First-principles data

CaCuO$_2$ (P4/mmm), -3% (100) biaxial strain
functional: GGA-PBE
density of states N(E) averaged over approximately E$_F$ ± 0.2 eV: 0.193 states/eV per atom
avg. Fermi velocity v$_F$: 6.189 10⁵ m/s
strain energy: 15.87 meV atom⁻¹
average in-plane stress (tensile positive): -7.425 GPa

face-centered cubic copper, +1.6% (001) biaxial strain
functional: GGA-PBEsol
density of states N(E) averaged over approximately E$_F$ ± 0.2 eV: 0.296 states/eV per atom
avg. Fermi velocity v$_F$: 10.96 10⁵ m/s
strain energy: 1.999 meV atom⁻¹
average in-plane stress (tensile positive): 1.546 GPa

MoTaW$_2$ (P2/m), +2% strain along the [010] axis, no transverse cell relaxation
functional: GGA-PBEsol
density of states N(E) averaged over approximately E$_F$ ± 0.2 eV: 0.382 states/eV per atom
avg. Fermi velocity v$_F$: 7.582 10⁵ m/s
strain energy: 7.510 meV atom⁻¹
σ (uniaxial, tension positive): 8.390 GPa

CHf$_2$N (P4/mmm), at 8 GPa
functional: r²SCAN
density of states N(E) averaged over approximately E$_F$ ± 0.2 eV: 0.197 states/eV per atom
avg. Fermi velocity v$_F$: 9.814 10⁵ m/s

A15 AuNb$_3$, -3% uniaxial strain parallel to [111]
functional: r²SCAN+rVV10
remark: doubtful: the average over energy may be far from the value at the Fermi level itself, and can even change the other way
density of states N(E) averaged over approximately E$_F$ ± 0.2 eV: 1.354 states/eV per atom

C$_2$TaZr (R-3m)
functional: MS2
density of states N(E) averaged over approximately E$_F$ ± 0.2 eV: 0.275 states/eV per atom
avg. Fermi velocity v$_F$: 7.512 10⁵ m/s

InNb$_6$Tl (Pm-3), at the lattice parameters of Nb$_6$CdIn
functional: GGA-PBE
density of states N(E) averaged over approximately E$_F$ ± 0.2 eV: 1.463 states/eV per atom

AsIn$_2$N (P3m1), under biaxial strain of +1% in the (0001) plane, other dimensions fixed
functional: r²SCAN
density of states N(E) averaged over approximately E$_F$ ± 0.2 eV: 0.165 states/eV per atom

Sc2YN3 (P-3m1)
functional: GGA-PBE
density of states N(E) averaged over approximately E$_F$ ± 0.2 eV: 0.020 states/eV per atom

CdLiMgPd (F-43m)
functional: r²SCAN
density of states N(E) averaged over approximately E$_F$ ± 0.2 eV: 0.344 states/eV per atom
avg. Fermi velocity v$_F$: 9.954 10⁵ m/s

N$_2$NbTa (P-6m2)
functional: LDA
density of states N(E) averaged over approximately E$_F$ ± 0.2 eV: 0.187 states/eV per atom
avg. Fermi velocity v$_F$: 4.741 10⁵ m/s

TiS2 (P-3m1), +3% biaxial strain in the (0001) plane
functional: GGA-PBE
remark: doubtful
density of states N(E) averaged over approximately E$_F$ ± 0.2 eV: 0.144 states/eV per atom